Compound	Case	Theory	Remark	NQCC C_Q for ¹⁷O [MHz]
melt-quenched amorphous InGaZnO4 (quench rate 3 K/ps)	O atom (bonded to 1 In, 1 Ga and 1 Zn; 3.46 Å from the defect) at interstitial H (charge +1; as a hydroxyl; nearest metals Zn at 2.3 Å, In at 2.7 Å, In at 2.7 Å, In at 2.8 Å and Zn at 3.0 Å)	LAK on r²SCAN geometries	such values missed their lab check; a learned potential made the glass	4.09